Calculated properties

crystal & symmetry & case & method & remark & result & expt. \\
\hline
Sn5AuCo4 & P4/mmm & - & GGA-PBEsol & doubtful: two programs disagree under PBEsol & refractive index at 589 nm 2.721; extinction coefficient at 589 nm 3.241; extinction coefficient at 193 nm 2.711 & - \\
Sb2Te2Se & Immm & - & MVS & doubtful & refractive index at 589 nm 4.310 & - \\
CaPbP2O8 & C2/c & - & GGA-PBEsol & doubtful & refractive index at 589 nm 2.261 & - \\
Pb4HgSeTe4 & I4/mmm & - & GGA-PBEsol & doubtful & refractive index at 589 nm 4.409 & - \\
GeMg4O5 & I4/mmm & P = 5 GPa & r2SCAN meta-GGA & - & refractive index at 589 nm 2.145; refractive index at 193 nm 2.168; extinction coefficient at 193 nm 0.438 & - \\
PtRu7 & P4/mmm & - & DFT-LDA & doubtful & refractive index at 589 nm 3.321 & - \\
GaAuS2 & I-42d & - & r2SCAN meta-GGA & doubtful: two programs disagree under PBEsol & refractive index at 589 nm 3.191; extinction coefficient at 589 nm 0.429; extinction coefficient at 193 nm 1.705 & - \\
SnSe & I4/mmm & - & DFT-LDA & doubtful & refractive index at 589 nm 4.791 & SnSe (orthorhombic distorted rock salt, Pnma): refractive index = 3.9 (300 K) \\
NbTaZr & P3m1 & - & r2SCAN meta-GGA & doubtful: two programs disagree under PBEsol & refractive index at 589 nm 2.018 & - \\
PbGe2SSe2 & Imm2 & P = 6 GPa & LAK & doubtful & refractive index at 589 nm 4.886 & - \\
Hf2CN & C2/m & at 4.5 GPa & GGA-PBEsol & - & refractive index at 589 nm 1.210; refractive index at 193 nm 2.488 & - \\
V3Mo5 & Cmmm & - & GGA-PBEsol & doubtful: two programs disagree under PBEsol & refractive index at 589 nm 3.480; extinction coefficient at 589 nm 3.635; extinction coefficient at 193 nm 2.617 & - \\
RhMo3V4 & P4/mmm & - & GGA-PBEsol & doubtful: two programs disagree under PBEsol & refractive index at 589 nm 3.394; extinction coefficient at 589 nm 4.285; extinction coefficient at 193 nm 2.765 & - \\
Pt3NiSi8 & Pm-3m & +2.4% (110) biaxial strain & SCAN+rVV10 & doubtful & refractive index at 589 nm 3.506; extinction coefficient at 589 nm 1.858 & - \\
Ge2SeS3 & Pmc21 & - & GGA-PBEsol & doubtful & refractive index at 589 nm 4.652 & - \\
Mn8ReW3 & P3m1 & - & GGA-PBEsol & - & refractive index at 589 nm 3.048; refractive index at 193 nm 1.001 & - \\
Bi4IrCo3Ti4 & P-43m & - & r2SCAN meta-GGA & doubtful: two programs disagree under PBEsol & refractive index at 589 nm 5.713 & - \\
Rb2SnSeTe & P21/m & - & GGA-PBEsol & - & refractive index at 589 nm 2.529; extinction coefficient at 589 nm 0.657; refractive index at 193 nm 1.281; extinction coefficient at 193 nm 1.314 & - \\
Ru5NiMoTi & Pmm2 & - & r2SCAN meta-GGA & doubtful: two programs disagree under PBEsol & refractive index at 589 nm 3.854; extinction coefficient at 589 nm 5.275; extinction coefficient at 193 nm 2.620 & - \\
InAlCu10 & P-62m & - & GGA-PBEsol & doubtful & refractive index at 589 nm 1.006 & - \\
BiNiAuSrSb & P4/nmm & - & r2SCAN meta-GGA & doubtful: two programs disagree under PBEsol & refractive index at 589 nm 2.428 & - \\
B2 IrTi & - & P = 4 GPa & r2SCAN meta-GGA & doubtful: two programs disagree under PBEsol & refractive index at 589 nm 3.597; extinction coefficient at 193 nm 2.597 & - \\
Sn2MgSrSe4 & Cmmm & +3% (100) biaxial strain & r2SCAN meta-GGA & doubtful & refractive index at 589 nm 4.043; extinction coefficient at 589 nm 2.335 & - \\
AlSnAu2Y & P4/nmm & - & MS-B86bl & - & refractive index at 589 nm 3.171; refractive index at 193 nm 0.991; extinction coefficient at 193 nm 1.853 & - \\
Nb3Ta5 & P4/mmm & - & r²SCAN+rVV10 & - & refractive index at 589 nm 2.231; refractive index at 193 nm 1.009; extinction coefficient at 193 nm 3.120 & - \\
HfS5 & Cmcm & on the lattice of TiS5 & rev-vdW-DF2 & - & refractive index at 589 nm 3.386; refractive index at 193 nm 2.198; extinction coefficient at 193 nm 2.176 & - \\
PbPd5Sb & P4/mmm & - & r2SCAN meta-GGA & doubtful & refractive index at 589 nm 2.346 & - \\
MgCuSTe & P4/mmm & at 1.5 GPa & MS-B86bl & - & refractive index at 589 nm 1.755; extinction coefficient at 589 nm 0.828; refractive index at 193 nm 2.137; extinction coefficient at 193 nm 1.791 & - \\
Ag3Mg & Pmmn & - & TM & doubtful & refractive index at 589 nm 0.508 & - \\
GaZnRh2Ti2 & C2/m & - & GGA-PBEsol & doubtful: two programs disagree under PBEsol & refractive index at 589 nm 3.435 & - \\
WRh3 & P63/mmc & - & r2SCAN meta-GGA & doubtful: two programs disagree under PBEsol & refractive index at 589 nm 5.669; extinction coefficient at 193 nm 2.562 & - \\
NiPd4Fe4Mn & P4mm & - & r2SCAN meta-GGA & doubtful & refractive index at 589 nm 2.767 & - \\